{"formula": "orthorhombic Ca2CoNiP4Pd2", "sg": "C222", "xc": "r²SCAN+rVV10", "density of states within about 0.2 eV of the Fermi energy [states/eV per atom]": 0.456, "spin polarisation in the vicinity of the Fermi level [%]": -20.40, "largest local spin magnetic moment μ_spin [μB]": 1.393}
{"formula": "cubic CdPdRhSc", "sg": "F-43m", "case": "lattice parameters set to ScRhNiCd values", "xc": "HSE", "density of states within about 0.2 eV of the Fermi energy [states/eV per atom]": 0.437, "mean Fermi velocity ⟨vF⟩ [10⁵ m/s]": 4.506}
{"formula": "monoclinic AgCuO2", "sg": "C2/m", "xc": "AM05", "density of states within about 0.2 eV of the Fermi energy [states/eV per atom]": 0.357, "mean Fermi velocity ⟨vF⟩ [10⁵ m/s]": 2.223}
{"formula": "tetragonal Ru2VZn", "sg": "P4/mmm", "case": "uniaxial strain ∥ [110]: -0.5%", "xc": "SCAN", "density of states within about 0.2 eV of the Fermi energy [states/eV per atom]": 0.634, "mean Fermi velocity ⟨vF⟩ [10⁵ m/s]": 3.712}
{"formula": "orthorhombic AgPd", "sg": "Pmmn", "case": "lattice parameters set to AuAg values", "xc": "r²SCAN-L", "density of states within about 0.2 eV of the Fermi energy [states/eV per atom]": 0.591, "mean Fermi velocity ⟨vF⟩ [10⁵ m/s]": 3.810}
{"formula": "hexagonal FeGe", "sg": "P6/mmm", "case": "+3% biaxial strain in the (10-10) plane", "experiment": "unstrained FeGe (hexagonal, P6/mmm): ordered moment 1.67 μB (for Fe, 4.2 K)", "xc": "HSE", "density of states within about 0.2 eV of the Fermi energy [states/eV per atom]": 0.312, "spin polarisation in the vicinity of the Fermi level [%]": 0.02, "largest local spin magnetic moment μ_spin [μB]": 2.992, "strain energy per atom [meV/atom]": 16.85, "average of the two in-plane principal stresses (tension taken as positive) [GPa]": 5.561}
{"formula": "RuPtAgAl3", "sg": "Amm2", "case": "on the lattice of RuPtCuAl3", "xc": "BEEF-vdW", "density of states within about 0.2 eV of the Fermi energy [states/eV per atom]": 0.469}
{"formula": "tetragonal Sc2Se", "sg": "P4/nmm", "xc": "GGA-PBEsol", "density of states within about 0.2 eV of the Fermi energy [states/eV per atom]": 0.871}
{"formula": "WPdSi2", "sg": "P4/mmm", "xc": "HSE", "density of states within about 0.2 eV of the Fermi energy [states/eV per atom]": 0.359, "mean Fermi velocity ⟨vF⟩ [10⁵ m/s]": 5.041}
{"formula": "orthorhombic CoIrNbRu", "sg": "Pmmm", "case": "pressurized to 4.5 GPa", "xc": "DFT-LDA", "density of states within about 0.2 eV of the Fermi energy [states/eV per atom]": 0.853, "mean Fermi velocity ⟨vF⟩ [10⁵ m/s]": 4.120}
{"formula": "cubic osmium disilicide", "sg": "Fm-3m", "case": "lattice parameters set to FeSi2 values", "xc": "SCAN", "density of states within about 0.2 eV of the Fermi energy [states/eV per atom]": 0.528, "mean Fermi velocity ⟨vF⟩ [10⁵ m/s]": 7.443}
{"formula": "orthorhombic Au3La2Sb", "sg": "Pmm2", "xc": "HSE", "density of states within about 0.2 eV of the Fermi energy [states/eV per atom]": 0.362}